Calculated properties

Crystal, Case, Theory, Remark, ⁶⁷Zn C_Q [MHz]
amorphous InGaZnO4, "Zn atom (bonded to 4 O; 2.49 Å from the defect) at interstitial H (charge -1; as a hydroxyl; nearest metals Zn at 2.3 Å, In at 2.4 Å, Zn at 2.4 Å, Zn at 2.5 Å and Zn at 2.8 Å)", HSE06 on r²SCAN geometries, "such values missed their lab check; a learned potential made the glass; it may ionize in a larger cell; metals trap two of the electrons, and in HSE06 such forms are almost never as stable as charge +1; includes a lasting rearrangement of the glass", -21.9